Computed values

According to revPBE, a neutral P vacancy defect (next to 1 Ga and 3 In) in monoclinic In₂Ga₃P₃As₂ (No. 8) (30-atom supercell, elemental reference states) (remark: doubtful: it includes the strain energy of another functional's geometry) has an E_form of 2.30 eV.
At the DFT-PBEsol level, a neutral Zn vacancy defect (next to 1 Se and 3 Te) in trigonal ordered ZnSe₀.₅Te₀.₅ (No. 156) ((0001)-oriented, in-plane biaxial strain of +3%, supercell size 36 atoms) shows an average displacement of first-nearest-neighbor atoms away from the defect site of -0.166 Å and a largest host-atom relaxation distance of 0.173 Å.
At the DFT-PBE level, a neutral Cu vacancy defect (8-fold site) in tetragonal BaCu₃Ga₄ (No. 123) (32-atom host supercell) shows a density of electronic states g(E) within roughly 0.4 eV on either side of the Fermi level of 0.459 states/eV per atom.
At the PBE+D3(BJ) level, a sheet of monoclinic NbMoSe₄ (No. 8) (2 ML) shows a density of electronic states g(E) within roughly 0.2 eV on either side of the Fermi level of 0.644 states/eV per atom.
At the rVV10 level, NiGaS2Br2 (Pmm2) shows a DOS spin polarization near EF of 33.53 %.
According to DFT-r2SCAN, a neutral Nb vacancy defect in tetragonal ordered Ta₀.₅Nb₀.₅C (No. 123) (32-atom supercell, elemental reference states) (remark: doubtful) has an E_form of 4.07 eV.
According to AM05, a neutral O vacancy defect in rhombohedral MnO (No. 166) (Mn-rich limit, 28-atom supercell) has an E_form of 1.61 eV.
At the HSE06@PBE level, a sheet of rhombohedral AsSbSeTe₂ (No. 160) (3 ML) shows a calculated energy gap of 0.61 eV.
According to DFT-PBEsol, a Pb-on-Al substitution in tetragonal TiCuAl₄ (No. 139) (1/16 substitution) has an a of 6.341 Å, a c-axis length of 5.541 Å, a doped-site bond distance d_avg, averaged over the 6 nearest neighbours of 2.774 Å and a change in average atomic volume of 1.540 %.
At the DFT-PBEsol level, tetragonal Ga₂AlAs₂Sb(100) surface (No. 119) (8.4 Å thick layer) (remark: doubtful: it includes the strain energy of another functional's geometry) shows an E_surf of 0.65 J/m2.
According to DFT-PBEsol, a neutral O vacancy defect (site 2 of 2) in rhombohedral InFe₃O₆ (No. 146) (40-atom supercell, elemental reference states) has an E_form of 3.15 eV.
At the rev-vdW-DF2 level, tetragonal Tl₂AlInSe₄ (No. 121) shows a harmonic mean of the directional hole effective masses of 0.544 m_e, a Hill shear modulus of 14.44 GPa, an isotropic Young's modulus in the Voigt–Reuss–Hill (VRH) scheme of 37.28 GPa, a max. Γ phonon freq. (computed cell) of 337.9 cm⁻¹, a νH of 0.291 and a polycrystalline longitudinal sound velocity of 2.754 km/s.
At the HSE06@PBE level, the (110) face of hafnon (HfSiO₄) (4.7 Å thick layer) shows an ionization potential of 9.12 eV.
At the MACE-MPA-0 (machine-learned potential) level, an O-on-N substitution (next to 3 Hf and 3 Zr) in trigonal HfZr₂CN₂ (No. 156) (1/8 substitution) shows a substitution energy of -1.64 eV.
At the PET-OMat-S (machine-learned potential) level, monoclinic SrHf₅(110) surface (No. 10) (11.1 Å thick layer) shows an E_surf of 1.06 J/m2.
According to DFT (LDA), tetragonal RuIr(110) surface (No. 123) (11.4 Å thick layer) (remark: doubtful: it includes the strain energy of another functional's geometry) has an E_surf of 3.70 J/m2.